## Co2Ni2As3P [Pmm2, No. 25]
PBEsol results
mean distance from P to its 6 nearest neighbours: 2.325 Å